r²SCAN with semicore states gives an O atom (bonded to 3 In at 2.07 to 2.14 Å) in amorphous oxide with a metal composition of In:Ga:Zn = 4:2:3 (defect-free quenched configuration #3) (remark: such values missed their lab check; a learned potential made the glass) a ¹⁷O quadrupolar coupling constant C_Q of 3.38 MHz. HSE06 on r²SCAN geometries gives an O atom (bonded to 3 In and 1 Zn; 3.12 Å from the defect) at an O vacancy holding one H (charge -1; as H on metal; the missing O was bonded to 3 In; nearest metals In at 1.8 Å, In at 1.9 Å, In at 2.1 Å, Ga at 3.5 Å and In at 3.7 Å) in amorphous oxide with a metal composition of In:Ga:Zn = 3:1:1 (remark: such values missed their lab check; a learned potential made the glass; it may ionize in a larger cell; metals trap two of the electrons, and in HSE06 such forms are almost never as stable as charge +1) a ¹⁷O quadrupolar coupling constant C_Q of -1.21 MHz. DFT (PBEsol) gives wurtzite GaN with Ca on 8.33% of the cation sites and Si on 8.33% of the cation sites ((0001) film at -2% biaxial strain, one quasi-random Ga40Ca4Si4N48 cell) (remark: not checked against measurements) a unit-cell dimension a of 3.142 angstrom and a cell length c of 5.284 angstrom. r²SCAN+rVV10 gives HfI4 adsorbed on amorphous SiO2 with 4.1 F per nm² (coverage 0.69 per nm², intact) (remark: one small patch, and a learned potential made the glass; the surface is metastable, as it has a lower form) an E_def(surface) of 0.01 eV, a distortion energy of the adsorbate, E_dist,ads of 0.00 eV, a ΔE_int of the deformed adsorbate and slab of -0.57 eV, a ΔEc,nl on adsorption (nonlocal dispersion term) of -0.47 eV, a ΔZPE of adsorption of 0.01 eV and an ω_max of the adsorbate (harmonic) of 219 cm^-1. r²SCAN+rVV10 predicts that tris(dimethylamino)silane adsorbed on a full inhibitor layer of aniline (bound by aniline → C6H6N* + ½ H2; 2.0 per nm²), less one molecule per cell, on bare W(110) slab (slab cell with a surface area of 1.48 nm²) has a shortest adsorbate–surface N–W distance (N of the adsorbate, W of the surface) of 2.26 angstrom, a shortest adsorbate–surface Si–W distance (Si of the adsorbate, W of the surface) of 2.67 angstrom, a shortest adsorbate–surface H–W distance (H of the adsorbate, W of the surface) of 1.79 angstrom, an elevation of the precursor's Si above the highest non-hydrogen atom of the undisturbed layer of 0.0 angstrom and a net Bader charge of the adsorbed molecule of -0.67 e. r2SCAN meta-GGA predicts that lithium interstitial in amorphous Ta36Si14N50 (relaxed from the largest voids, site-averaged) (remark: this method missed its lab check; a learned potential made the glass; the glass settled further at some sites; other atoms move most in some hops; single hops understate the barrier to diffusion) has a single-hop diffusion barrier, easiest hop of 1.56 eV and a solution energy at the easiest hop's saddle against bulk Li of 0.42 eV. transition-state theory on HSE06-D3(BJ)//r²SCAN+rVV10 predicts that tetrakis(dimethylamido)hafnium adsorbed on a full inhibitor layer of aniline (bound by aniline + OH* → C6H6N* + H2O; 3.6 per nm²), less one molecule per cell, on wz-CoO(0001) with 5.7 bridging OH nm⁻², as a model of the native oxide on cobalt (slab cell with a surface area of 1.40 nm²) (remark: not checked against measurements; with estimated vibrations) has an Arrhenius parameter Ea of molecular desorption at 250 °C of 0.99 eV, a log10 of the first-order rate constant for molecular desorption in s⁻¹ at 150 °C of 7.3, a log10 of the first-order rate constant for molecular desorption in s⁻¹ at 250 °C of 9.5 and a log10 of the first-order rate constant for molecular desorption in s⁻¹ at 350 °C of 11.1. HSE06 on r²SCAN geometries gives an O atom (bonded to 2 Ga and 1 Zn; 3.91 Å from the defect) at an O vacancy (charge 0; the missing O was bonded to 1 In and 2 Ga; nearest metals Ga at 1.3 Å, Ga at 1.6 Å, In at 2.2 Å, In at 3.4 Å and Ga at 3.4 Å) in amorphous oxide with a metal composition of In:Ga:Zn = 1:4:1 (remark: such values missed their lab check; a learned potential made the glass; the sign means little, as η is near 1) a ¹⁷O quadrupolar coupling constant C_Q of 3.94 MHz. r²SCAN+rVV10 on rescaled rev-vdW-DF2 geometries gives Ti in place of one Si atom 0.6 Å below the Co/Si-terminated CoSi(100) surface (remark: the same calculation in rev-vdW-DF2 missed its lab check on pure metals; the slab may have a lower magnetic state; the clean slab may be magnetic) a substitution energy of Ti for Si relative to bulk Ti and bulk Si of -0.02 eV. rev-vdW-DF2 gives Ru adatom on free-standing monolayer h-BN (remark: not checked against measurements) a binding energy of the free neutral atom to the sheet (positive if bound) of 1.19 eV. RPBE//rev-vdW-DF2 gives the reaction CH3CH(CH3)O* → CH3C(CH3)O* + H* on Cu(111) an ETS − EIS, with the adsorbed reactant as initial state of 1.15 eV. r²SCAN+rVV10 gives vacancy-compensated Nd-doped HfO2 in the antipolar Pbca structure, 12.5% Nd on cation sites, 3.12% V_O on O sites (fully relaxed, single Hf28Nd4O62 SQS) (remark: not checked against measurements) a smallest of the three pseudocubic lattice parameters of 5.073 angstrom, a pseudocubic lattice parameter bpc, with apc ≤ bpc ≤ cpc of 5.136 angstrom and a pseudocubic long-axis length of 5.240 angstrom. B2GP-PLYP-D3(BJ)//ωB97X-D3(BJ) predicts that the gas-phase dissociative ionization e⁻ + CF3SO3H → CF3SO3⁺ (rearranged) + H + 2 e⁻ (parent molecule: trifluoromethanesulfonic acid) (remark: not checked against measurements) has a thermochemical threshold Eth(0 K) of 13.04 eV. a collision-limit estimate on ωB97M-V//PBE0-D3(BJ) gives the gas-phase reaction Si(SiCl3)(OMe)3 → Si(OMe)3 + SiCl3 (remark: not checked against measurements) a log10 of the upper-bound first-order rate constant (s⁻¹) in the high-pressure limit at 200 °C of -19.0, a log10 of the upper-bound first-order rate constant (s⁻¹) in the high-pressure limit at 300 °C of -12.2 and a log10 of the upper-bound first-order rate constant (s⁻¹) in the high-pressure limit at 400 °C of -7.4. r²SCAN on HSE06 geometries gives B on Si's site in beta-Si3N4 [P63/m] (charge 0, spin 1/2, about Cs symmetry, nucleus: B with 4 N at 1.57 to 1.74 Å, part of the defect, 1.74 Å from the atom with the most spin) an e²qQ/h for ¹¹B of 1.18 MHz and a ∫(ρ↑ − ρ↓) dV over the atom's Voronoi cell of -0.013 electrons. r2SCAN meta-GGA predicts that the (0001) I2 intrinsic stacking fault in zinc(II) oxide [P63mc] (periodic images 47 Å apart) (remark: not checked against measurements) has a calculated reference band gap, defect-free bulk of 1.259 eV.